Simulation summary

At the r2SCAN+rVV10 level, the etch step (*O)2Si(OH)2 + HCOOH(g) → (*O)Si(OCHO)(OH)2 + *OH (HCOOH breaking the Si-O back bond; once the site has reacted with 1 H2O) on amorphous SiO2 with 4.1 OH per nm² (at the Si that starts bonded to O at 1.61, O at 1.63, O at 1.63 and O at 1.63 Å, whose 1.63 Å bond breaks, 1.45 nm² cell) (remark: one patch of a glass that a learned potential made; one site of one small amorphous model; the surface is metastable, as it has a lower form) shows an outward dipole moment of the cell with the products adsorbed, relative to the unreacted surface of 0.29 e Å.

According to LAK on r2SCAN geometries, an O atom (bonded to 1 In, 1 Ga and 1 Zn; 3.60 Å from the defect) at an O vacancy (charge +2; the missing O was bonded to 1 In, 1 Ga and 1 Zn; nearest metals Ga at 2.1 Å, Zn at 2.1 Å, In at 2.5 Å, Ga at 3.0 Å and Zn at 3.4 Å) in amorphous InGaZnO4 (remark: such values missed their lab check; a learned potential made the glass) has a ¹⁷O quadrupole coupling constant (C_Q) of 5.12 MHz.

At the r2SCAN level, a Sn dopant on an Al site in alpha-alumina (charge -1, atom: O with 3 Al at 1.79 to 1.89 Å, 1 Sn at 2.16 Å and 1 O at 2.29 Å, 2.2 Å from the defect) shows a ground-state q_Bader(O) of -1.62 e and a Bader charge difference Δq of O (defective minus pristine crystal) of 0.05 e.

According to TASK on r2SCAN geometries, the extrinsic-type stacking fault on the (111) plane of aluminum antimonide (AlSb) [F-43m, #216] (with a periodicity of 46 Å) (remark: not checked against measurements) has a calculated energy gap E_g of the pristine crystal (no fault) of 2.155 eV.

At the detailed balance with unit sticking on r2SCAN+rVV10//rev-vdW-DF2 level, SiCl3CH3 adsorbed on the Si-terminated (112) surface of tetragonal MoSi2 (remark: the same calculation in rev-vdW-DF2 missed its lab check on binding energies) shows a base-10 logarithm of the desorption rate constant in s⁻¹ at 200 °C of 11.8, a base-10 logarithm of the desorption rate constant in s⁻¹ at 300 °C of 12.5 and a base-10 logarithm of the desorption rate constant in s⁻¹ at 400 °C of 12.9.

According to optB88-vdW//rev-vdW-DF2, SiSiSi* → Si2* + Si* on Mo(321) (remark: the same calculation in rev-vdW-DF2 missed its lab check; an adsorbate's atoms are at most weakly bonded to each other) has an activation energy from the adsorbed reactant of 0.33 eV.

At the PBEsol ΔSCF on r2SCAN+rVV10 geometries level, a surface Zr atom (bonded to 6 O, and to I of the adsorbate; 1.3 Å below the adsorbate-free surface's top heavy atom; one of 3 alike) beside reacted SiH2I2 (split into H2ISi (on O and Zr) and I (on Zr)) on bare m-ZrO2(-111) surface (surface concentration Γ = 0.75 nm⁻²) (remark: its lab check passed, but had no case like this; other products may be lower; less sure for a transition metal in a compound) shows a Zr 3d5/2 CLS relative to the substrate component of -0.05 eV.

At the HSE06 level, F in an interstitial position in monoclinic hafnium oxide (total spin moment of 2 μB in the +1 charge state and 1 μB in the 0 charge state, with a metastable structure in the 0 charge state) (remark: the same atoms are lower as another defect; from an extrapolated curve; such barriers missed their lab check, and real ones can be far lower) shows a non-radiative electron-capture barrier by Marcus theory, starting from charge state +1 of 2.34 eV.

At the LDA on rescaled PBEsol geometries level, the open step along [1-100] on the (0001) surface of Ru [P63/mmc] (unreconstructed, one layer high, from the vicinal (11-26) surface with terraces 4.0 Å wide, mean of two alternating steps) (remark: such dipoles came out smaller than the few measured ones) shows a dipole moment per step-edge period μ_step (positive for a work function decrease) of 0.351 D.

At the rev-vdW-DF2//r2SCAN+rVV10 level, H2S on the fully Si–F terminated Si(111) surface (molecular adsorption, coverage 0.87 nm⁻²) (remark: not checked against measurements; an idealized termination) shows an electronic adsorption energy ΔE_ads, exothermic negative of -0.15 eV.

According to RPBE, the NH3 adsorption complex on clean Cu(100) (molecular adsorption, coverage 0.99 nm⁻²) has a min. d(N–Cu), adsorbate N to surface Cu of 2.16 angstrom.

According to r2SCAN, a free-standing 1.14 nm thick (100) film of Rh [Fm-3m] (6 atomic layers, with 6.9 N atoms/nm² adsorbed in an ordered layer on the top face, 300 K, current along [011], by projection on atomic spheres) has a fraction of the ballistic conductance carried by layer 6 from the top of 18.7 %.

According to PBEsol, Hf0.5Zr0.5O2:Si (Pca2₁, Si on 6.25% of cation sites) (epitaxially strained to the (001) plane of the polar phase at -2% biaxial strain, in its own lowest-energy orientation, single Hf15Zr15Si2O64 SQS) (remark: not checked against measurements) has an energy referenced to the polar Pca21 film of -0.8 meV per formula unit.

According to r2SCAN, an O atom (bonded to 4 In at 2.13 to 2.52 Å) in amorphous In2O3 (non-defective cell, melt-quench realization 4) (remark: such values missed their lab check; a learned potential made the glass) has a ¹⁷O quadrupole coupling constant (C_Q) of -2.28 MHz and an asymmetry parameter of the nuclear quadrupole interaction of 0.64.

According to PBE0-D3(BJ)//ωB97X-D3(BJ), the fragmentation of gaseous Ir(CO)2(NO) into Ir(CO)2 and NO⁻ upon electron capture (remark: not checked against measurements) has a 0 K thermochemical limit for the reaction of 1.98 eV.

According to RPBE//rev-vdW-DF2, the elementary step Ti(NH)I4* → TiI4* + NH* on TiN(100) with mixed N/Ti termination (remark: this method puts whole depositions too far uphill; an adsorbed state has a lower form, perhaps behind a barrier) has a ΔE_rxn (species adsorbed separately) of 1.47 eV.

At the DD-RSH-CAM level, Al in an interstitial position in alpha-gallium nitride (remark: this charge state isn't settled) shows a d_min(Al–N), q = +3 of 1.88 angstrom and a d_min(Al–N), q = +1 of 1.90 angstrom.

At the transition-state theory with Eckart tunneling on PBE0-D3(BJ)//ωB97X-D3(BJ) level, the reaction InCl3(g) + SiH2Cl2(g) → In(SiHCl2)Cl2(g) + HCl(g) (remark: not checked against measurements) shows a decadic logarithm of the reaction rate constant in cm³ per molecule per second at 100 °C in the high-pressure limit of -32.2, a decadic logarithm of the reaction rate constant in cm³ per molecule per second at 200 °C in the high-pressure limit of -28.5, a decadic logarithm of the reaction rate constant in cm³ per molecule per second at 300 °C in the high-pressure limit of -26.0 and a decadic logarithm of the reaction rate constant in cm³ per molecule per second at 400 °C in the high-pressure limit of -24.2.

At the transition-state theory on ωB97M-V//PBE0-D3(BJ) level, the gas-phase reaction Zr(iBu)4 → ZrH(iBu)3 + Me2C=CH2 (remark: not checked against measurements; the saddle lies below the separated products) shows a log10 of the high-pressure-limit rate constant in s⁻¹ at 200 °C of 2.3, a log10 of the high-pressure-limit rate constant in s⁻¹ at 300 °C of 4.2 and a log10 of the high-pressure-limit rate constant in s⁻¹ at 400 °C of 5.6.

At the LAK + Boltzmann transport with a constant mean free path level, Ni4Au2Si7 [C2/m] (r2SCAN structure, axes b < c < a) (remark: not checked against measurements) shows a relative resistivity change in a transverse magnetic field (orbital effect, averaged over three axes, B times mean free path of 100 T nm) of 1.6 %, a relative resistivity change in a transverse magnetic field (orbital effect, averaged over three axes, B times mean free path of 1000 T nm) of 39 %, an orbital Δρ_∥/ρ_0 averaged over three axes at Bℓ = 100 T·nm of 0.80 % and an orbital Δρ_∥/ρ_0 averaged over three axes at Bℓ = 1000 T·nm of 17 %.